{"formula": "tetragonal Sr2HfRuO6", "sg": "I4/m", "case": "-1% (001) biaxial strain", "xc": "MACE-MPA-0 (machine-learned potential)", "mean atomic volume [Å3/atom]": 13.1}